{"compound": "amorphous InGaZnO4 with a low mass density of 5.53 g cm⁻³", "system": "In atom (with a share of the trapped electrons; neighbours O at 2.11, 2.12 and 2.13 Å; nearest metal In at 2.68 Å; 2.64 Å from the defect) at an O vacancy holding one H (charge -1; as H on metal; the missing O was bonded to 1 In, 1 Ga and 1 Zn; nearest metals Ga at 1.8 Å, Zn at 1.9 Å, In at 2.6 Å, Ga at 2.8 Å and Ga at 3.4 Å)", "method": "LAK ΔSCF on r²SCAN geometries", "remark": "not checked against measurements; a learned potential made the glass; metals trap two of the electrons, and in HSE06 such forms are almost never as stable as charge +1; without the cell's charged background, about 0.2 eV higher per unit of positive charge", "ΔE_B(In 3d) with respect to the pristine-film In average [eV]": 0.03}